## cesium hexafluoroosmate(V) (R3̄m, No. 166), uniaxially strained by +1% along [11̄00]
HSE results
remark: doubtful
electron band mass: 6.16 m_e

## Ba₂La₂O₅ (P2₁/c, No. 14), +0.75% equibiaxial strain in (001)
r²SCAN results
remark: doubtful
electron band mass: 1.93 m_e

## carbon dioxide (P4₂/mnm, No. 136), pressurized to 2 GPa
MVS results
electron band mass: 0.72 m_e

## C₄H₇BrINTe₂ (Cc, No. 9), +2% strain along the [001] axis, no transverse cell relaxation
r²SCAN results
remark: doubtful: a control may not isolate what it is meant to, or may not be quite as described
electron band mass: 2.85 m_e

## 15R-silicon carbide (R3m, No. 160), strained +0.75% in shear between [112̄0] and [11̄00]
GGA-PBEsol results
remark: doubtful
electron band mass: 0.34 m_e
experimental value: unstrained SiC (15R, R3m): electron mass 1 m_e

## NaAg₃HfS₄ (P4̄3m, No. 215)
GGA-PBEsol results
electron band mass: 0.30 m_e

## W₃MoO₁₂ (I4mm, No. 107), +2% equibiaxial strain in (110)
r²SCAN results
remark: doubtful
electron band mass: 0.27 m_e

## Tl₂Ag₂SeS (I4̄m2, No. 119)
GGA-PBEsol results
remark: doubtful: the gap is so narrow that the bands may be inverted
electron band mass: 0.14 m_e

## Rb₂TaNbO₆ (Imm2, No. 44), strained +2.25% in shear between [010] and [100]
HSE results
electron band mass: 0.56 m_e

## CaAt2 (P-3m1), +2% biaxial strain in the (0001) plane
MS1 results
electron band mass: 0.23 m_e

## HfGe₂SiO₈ (Pmmn, No. 59)
r²SCAN results
electron band mass: 0.33 m_e

## Cu2CdSiSeS3 (P1)
r²SCAN results
electron band mass: 0.19 m_e

## hexagonal lanthana (P3̄m1, No. 164), strained +1.5% in shear between [11̄00] and [0001]
TASK results
remark: doubtful
electron band mass: 1.53 m_e

## Na₂PbSiSe₄ (I4̄2m, No. 121)
GGA-PBEsol results
remark: doubtful
electron band mass: 0.54 m_e

## Pb₂LaTaO₆ (R3̄, No. 148)
vdW-DF-C09 results
electron band mass: 0.46 m_e

## Sc2SiO5 (Pnma)
r²SCAN results
electron band mass: 1.76 m_e

## RbZnAs (P6₃/mmc, No. 194)
GGA-PBEsol results
remark: doubtful: the gap is so narrow that the bands may be inverted
electron band mass: 0.04 m_e

## magnesium zirconate (P4mm, No. 99)
rev-vdW-DF2 results
electron band mass: 0.44 m_e

## GaAl4As2Sb3 (I-4m2), -1% biaxial strain in the (001) plane
AK13 results
electron band mass: 0.27 m_e

## LaSc₃O₆ (Imm2, No. 44), (010) in-plane biaxial strain of +1%, no out-of-plane cell relaxation
mBJ results
remark: doubtful
electron band mass: 7.27 m_e

## K₃AsP₂ (C2/c, No. 15), +1.6% strain along the [100] axis, no transverse cell relaxation
GGA-PBEsol results
remark: doubtful
electron band mass: 1.64 m_e

## Sr5CaO6 (C2/m)
DFT-LDA results
remark: doubtful
electron band mass: 0.50 m_e

## GeSi5 (P-3m1), +2% uniaxial strain along [0001], other dimensions held
r²SCAN results
electron band mass: 0.27 m_e

## GeH3Cl (Cmc21), at 3 GPa
GLLB-SC results
electron band mass: 0.55 m_e

## Pb₄SnS₅ (R3̄m, No. 166)
r²SCAN results
remark: doubtful
electron band mass: 0.16 m_e

## KLi2AcBi2 (P-3m1)
TASK results
electron band mass: 0.61 m_e

## Pb3ZnSeTe3 (P3m1)
GGA-PBEsol results
electron band mass: 0.37 m_e

## HgBe₂Te₃ (Imm2, No. 44)
r²SCAN results
remark: doubtful
electron band mass: 0.45 m_e

## 2H-LiTaS₂ (P6₃/mmc, No. 194), -1.5% strain along the [11̄00] axis, no transverse cell relaxation
GGA-PBEsol results
remark: doubtful
electron band mass: 0.45 m_e

## Li₄ZrS₄ (I4̄2m, No. 121)
r²SCAN results
electron band mass: 0.77 m_e

## Al₃Cu₃SeS₅ (P31m, No. 157)
HSE results
electron band mass: 0.32 m_e

## Pb₄CdS₄Te (I4/m, No. 87)
GGA-PBEsol results
electron band mass: 0.22 m_e